compound & symmetry & theory & remark & result \\
\hline
monoclinic Mn2W & #12 & PBEsol & - & formation energy 0.12 eV per atom \\
hexagonal Ag3Cu & #187 & rSCAN & - & formation energy 0.08 eV per atom \\
cubic Cs3HO4Se & #215 & MACE-MPA-0 (machine-learned potential) & - & shear modulus (Hill average) 9.02 GPa; Young's modulus (Hill average) 23.31 GPa; elastic constant C11 27.50 GPa; elastic constant C12 14.26 GPa; elastic constant C44 11.11 GPa; Poisson's ratio (Hill average) 0.292 \\
trigonal C3Si2Ti & #156 & PBEsol & doubtful & static dielectric constant 16.9 \\